Sc2GeSb2Te7 (space group P-3m1) by PBEsol => computed smallest direct gap 0.494 eV
Sc3GaN4 (space group Pmmm) by MACE-MPA-0 (machine-learned potential) => average volume per atom 11.1 A^3/atom
PtPd2IrSi4 (space group Pm) by r2SCAN => average volume per atom 14.7 A^3/atom
Ti2NP (space group R-3m) by RPBE => formation energy -1.20 eV per atom